Computed values

ωB97M-V//ωB97X-D3(BJ) run on gas-phase dissociation CF3CF2CHF2⁻ (much stretched) → C2F5⁻ + CHF2, parent molecule: 1,1,1,2,2,3,3-heptafluoropropane (remark: not checked against measurements; the ion is at best metastable) finished: 0 K dissociation energy = 1.81 eV
ωB97M-V//ωB97X-D3(BJ) run on the gas-phase dissociation Y(SiH3)Cl2⁻ → YCl2 + SiH3⁻ (remark: not checked against measurements) finished: 0 K dissociation energy = 2.58 eV
ωB97M-V//ωB97X-D3(BJ) run on dissociation of InH2(PH3)⁻ into InH(PH3) and H⁻ in the gas phase (remark: not checked against measurements) finished: 0 K dissociation energy = 2.05 eV
ωB97M-V//ωB97X-D3(BJ) run on bond cleavage in isolated Sc(OH)3⁻ giving Sc(OH)2⁻ + OH (remark: not checked against measurements) finished: 0 K dissociation energy = 4.92 eV
ωB97M-V//ωB97X-D3(BJ) run on gas-phase dissociation Ru(CO)3(CNMe)⁺ → Ru(CO)2(CNMe) + CO⁺, CNMe: methyl isocyanide (remark: not checked against measurements; far from the other functionals) finished: 0 K dissociation energy = 9.52 eV
ωB97M-V//ωB97X-D3(BJ) run on dissociation of CHF2CF2⁻ into C2HF3 and F⁻ in the gas phase, parent molecule: 1,1,2,2-tetrafluoroethyl radical (remark: not checked against measurements) finished: 0 K dissociation energy = 0.86 eV
ωB97M-V//ωB97X-D3(BJ) run on gas-phase Os–Cl bond cleavage in OsCl⁻ yielding Os⁻ + Cl (remark: not checked against measurements; includes a large, rough spin-orbit shift) finished: 0 K dissociation energy = 4.50 eV
ωB97M-V//ωB97X-D3(BJ) run on dissociation of MoO2ClBr⁻ into MoOClBr and O⁻ in the gas phase (remark: not checked against measurements; unsure, as CCSD(T) disagrees) finished: 0 K dissociation energy = 7.10 eV
ωB97M-V//ωB97X-D3(BJ) run on gas-phase dissociation Ti(CF3)Cl3⁺ (rearranged) → TiCl3 + CF3⁺ (remark: not checked against measurements) finished: 0 K dissociation energy = 0.65 eV
ωB97M-V//ωB97X-D3(BJ) run on gas-phase dissociation CF3CH=CHF⁻ → CHFCHCF2 + F⁻, parent molecule: (E)-1,3,3,3-tetrafluoropropene (remark: not checked against measurements; the ion is at best metastable) finished: 0 K dissociation energy = 1.27 eV
ωB97M-V//ωB97X-D3(BJ) run on gas-phase dissociation Si(tBu)Cl3⁻ → Si(tBu)Cl2⁻ + Cl (remark: not checked against measurements) finished: 0 K dissociation energy = 2.72 eV
ωB97M-V//ωB97X-D3(BJ) run on gas-phase fragmentation of AsOCl2⁺ to O⁺ and neutral AsCl2 (remark: not checked against measurements) finished: 0 K dissociation energy = 7.36 eV
ωB97M-V//ωB97X-D3(BJ) run on gas-phase dissociation Mo(NtBu)2Br2⁺ → Mo(NtBu)Br2 + NtBu⁺ (rearranged) (remark: not checked against measurements; the double hybrid and the other functionals disagree) finished: 0 K dissociation energy = 1.99 eV
ωB97M-V//ωB97X-D3(BJ) run on gas-phase dissociation MoCl(NCMe)⁺ → Mo(NCMe) + Cl⁺, NCMe: acetonitrile (remark: not checked against measurements) finished: 0 K dissociation energy = 10.90 eV
ωB97M-V//ωB97X-D3(BJ) run on the gas-phase dissociation RuCpMe(CO)2⁺ → RuMe(CO)2⁺ + Cp (remark: not checked against measurements) finished: 0 K dissociation energy = 3.63 eV
ωB97M-V//ωB97X-D3(BJ) run on gas-phase dissociation Se(iPr)Cl⁻ → SeCl + iPr⁻ (remark: not checked against measurements) finished: 0 K dissociation energy = 4.27 eV